crystal  space group  functional  remark  result
ordered Ga<sub>0.75</sub>Al<sub>0.25</sub>Te<sub>0.25</sub>Se<sub>0.75</sub>  P3m1, trigonal  HSE06+D3  -  lattice constant a 3.838 Å; lattice constant c 33.35 Å; density 4.690 g/cm³; mean distance to the nearest neighbour 2.488 Å; shortest distance from Al to its first shell of neighbours 2.468 Å; longest distance from Al to its first shell of neighbours 2.603 Å
RuPd<sub>3</sub>Co<sub>2</sub>  P3m1, trigonal  PET-OMat-S (machine-learned potential)  without LO-TO splitting  highest zone-center phonon frequency 249 cm⁻¹
K2ZrI4Br2  I4/m  r²SCAN  doubtful  mean electron effective mass 1.36 electron masses
Nb<sub>3</sub>Cr<sub>3</sub>C<sub>2</sub>N<sub>4</sub>  P3m1, trigonal  HSE  -  density of states within about 0.4 eV of the Fermi level 0.296 states/eV per atom; spin polarisation near the Fermi level 18.02 %; largest spin moment on one atom 2.679 μB